Simulation summary

Task: estimate the PBEsol result for rhombohedral Li<sub>4</sub>TaBiNb<sub>2</sub>O<sub>12</sub> (space group R3) (+3% uniaxial strain along [0001], other dimensions held).
Answer: hole mass (harmonic mean over directions) 2.108 m_e, energy relative to the unstrained cell 7.061 meV/atom and uniaxial stress, positive in tension 6.897 GPa

Q: What does PET-OMAD-S (machine-learned potential) give for cubic TiPd<sub>2</sub>Hg (space group Fm-3m) (on the lattice of TiPd2Zn)?
A: The lowest optical phonon at the zone centre (negative if imaginary) is 153.3 cm⁻¹.